Simulation summary

| Compound | System | Theory | Remark | Result |
|---|---|---|---|---|
| a-InGaO (In:Ga = 1:2) | Ga atom (neighbours O at 1.89, 1.91 and 2.02 Å; H at 1.79 Å; nearest metal In at 2.79 Å; 1.54 Å from the defect) at an O vacancy holding one H (charge -1; as H on metal; the missing O was bonded to 2 In and 1 Ga; nearest metals Ga at 1.5 Å, In at 2.0 Å, In at 2.4 Å, Ga at 3.0 Å and Ga at 3.4 Å) | LAK on r²SCAN geometries | such values missed their lab check; a learned potential made the glass; metals trap two of the electrons, and in HSE06 such forms are almost never as stable as charge +1 | C_Q(⁷¹Ga) 14.0 MHz; quadrupole asymmetry parameter η 0.66 |
| amorphous InGaZnO_x (In/Ga/Zn molar ratio 1/3/2) | Ga atom (bonded to 4 O; 3.92 Å from the defect) at interstitial H (charge -1; as H on metal; nearest metals Zn at 1.9 Å, In at 1.9 Å, Ga at 2.6 Å, In at 2.8 Å and Zn at 2.8 Å) | HSE06 on r²SCAN geometries | such values missed their lab check; a learned potential made the glass; usually not the lowest form at this charge; includes a lasting rearrangement of the glass | C_Q(⁷¹Ga) -20.9 MHz |
| amorphous In-Ga-Zn oxide (In:Ga:Zn = 2:2:1) | Ga atom (bonded to 4 O at 1.80 to 1.93 Å), defect-free, quenched sample 4 | LAK on r²SCAN geometries | such values missed their lab check; a learned potential made the glass | C_Q(⁷¹Ga) 24.3 MHz |
| low-density amorphous InGaZnO4 (4.75 g/cm³) | Ga atom (bonded to 4 O; 3.99 Å from the defect) at interstitial H (charge -1; as H on metal; nearest metals Zn at 1.6 Å, Zn at 1.7 Å, Ga at 3.7 Å, In at 3.8 Å and Zn at 3.9 Å) | r²SCAN | such values missed their lab check; a learned potential made the glass; usually not the lowest form at this charge; includes a lasting rearrangement of the glass | C_Q(⁷¹Ga) 30.2 MHz; quadrupole asymmetry parameter η 0.85 |
| amorphous In-Ga oxide (In:Ga = 1:5) | Ga atom (bonded to 5 O at 1.87 to 1.99 Å), defect-free, quenched sample 2 | LAK on r²SCAN geometries | such values missed their lab check; a learned potential made the glass | C_Q(⁷¹Ga) 16.7 MHz |
| amorphous InGaZnO_x (In/Ga/Zn molar ratio 2/1/1) | Ga atom (bonded to 4 O at 1.80 to 1.94 Å), melt-quench model no. 4, without defects | LAK on r²SCAN geometries | such values missed their lab check; a learned potential made the glass | C_Q(⁷¹Ga) -30.4 MHz |
| a-Ga2O3 | Ga atom (bonded to 5 O; 2.99 Å from the defect) at interstitial H (charge -1; as H on metal; nearest metals Ga at 1.6 Å, Ga at 1.9 Å, Ga at 2.8 Å, Ga at 2.9 Å and Ga at 2.9 Å) | r²SCAN | such values missed their lab check; a learned potential made the glass; usually not the lowest form at this charge; the sign means little, as η is near 1 | C_Q(⁷¹Ga) -19.2 MHz; quadrupole asymmetry parameter η 0.90 |
| amorphous InGaZnO_x (In/Ga/Zn molar ratio 4/1/1) | Ga atom (bonded to 4 O at 1.80 to 1.90 Å), melt-quench model no. 4, without defects | LAK on r²SCAN geometries | such values missed their lab check; a learned potential made the glass | C_Q(⁷¹Ga) -18.9 MHz |
| amorphous Ga-Zn oxide (Ga:Zn = 1:1) | Ga atom (bonded to 4 O at 1.80 to 1.93 Å), defect-free, quenched sample 2 | r²SCAN | such values missed their lab check; a learned potential made the glass | C_Q(⁷¹Ga) 18.8 MHz; quadrupole asymmetry parameter η 0.72 |
| amorphous In-Ga-Zn oxide (In:Ga:Zn = 10:1:1) | Ga atom (bonded to 4 O; 3.38 Å from the defect) at an O vacancy holding two H (charge 0; as two H on metals; the missing O was bonded to 3 In; nearest metals In at 1.7 Å, In at 2.3 Å, In at 2.3 Å, In at 3.1 Å and In at 3.6 Å) | r²SCAN | such values missed their lab check; a learned potential made the glass | C_Q(⁷¹Ga) -10.1 MHz; quadrupole asymmetry parameter η 0.29 |
| amorphous InGaZnO_x (In/Ga/Zn molar ratio 1/2/1) | Ga atom (neighbours O at 1.81, 1.84 and 1.85 Å; H at 1.74 Å; nearest metal In at 3.04 Å; 1.74 Å from the defect) at an O vacancy holding one H (charge +1; as H on metal; the missing O was bonded to 1 In and 2 Ga; nearest metals Ga at 1.9 Å, In at 2.0 Å, Ga at 2.9 Å, In at 3.1 Å and Zn at 3.3 Å) | LAK on r²SCAN geometries | such values missed their lab check; a learned potential made the glass; includes a lasting rearrangement of the glass | C_Q(⁷¹Ga) 28.8 MHz; quadrupole asymmetry parameter η 0.51 |
| amorphous InGaZnO_x (In/Ga/Zn molar ratio 1/1/4) | Ga atom (bonded to 5 O; 3.61 Å from the defect) at interstitial H (charge -1; as H on metal; nearest metals Zn at 1.7 Å, In at 1.8 Å, Zn at 2.6 Å, Ga at 3.2 Å and Zn at 3.2 Å) | HSE06 on r²SCAN geometries | such values missed their lab check; a learned potential made the glass; usually not the lowest form at this charge | C_Q(⁷¹Ga) 25.9 MHz |
| a-GaZnO (Ga:Zn = 5:1) | Ga atom (neighbours O at 1.84, 1.84 and 1.85 Å; H at 1.57 Å; nearest metal Ga at 3.08 Å; 1.57 Å from the defect) at interstitial H (charge -1; as H on metal; nearest metals Ga at 1.6 Å, Ga at 2.1 Å, Ga at 3.0 Å, Ga at 3.1 Å and Zn at 3.3 Å) | HSE06 on r²SCAN geometries | such values missed their lab check; a learned potential made the glass; usually not the lowest form at this charge; includes a lasting rearrangement of the glass | C_Q(⁷¹Ga) -13.4 MHz; quadrupole asymmetry parameter η 0.83 |
| a-InGaO (In:Ga = 1:1) | Ga atom (bonded to 4 O at 1.81 to 1.90 Å), melt-quench model no. 2, without defects | r²SCAN with semicore states | such values missed their lab check; a learned potential made the glass; the sign means little, as η is near 1 | C_Q(⁷¹Ga) 29.7 MHz |
| amorphous In-Ga-Zn oxide (In:Ga:Zn = 2:3:1) | Ga atom (bonded to 4 O; 3.71 Å from the defect) at interstitial H (charge -1; as H on metal; nearest metals Ga at 1.8 Å, In at 2.0 Å, Ga at 2.8 Å, Ga at 3.0 Å and Ga at 3.2 Å) | HSE06 on r²SCAN geometries | such values missed their lab check; a learned potential made the glass; usually not the lowest form at this charge | C_Q(⁷¹Ga) 13.9 MHz |
| amorphous InGaZnO_x (In/Ga/Zn molar ratio 3/1/2) | Ga atom (bonded to 4 O; 2.82 Å from the defect) at interstitial H (charge +1; as a hydroxyl; nearest metals In at 2.6 Å, In at 2.7 Å, In at 2.8 Å, Ga at 2.8 Å and In at 2.9 Å) | HSE06 on r²SCAN geometries | such values missed their lab check; a learned potential made the glass | C_Q(⁷¹Ga) 12.0 MHz |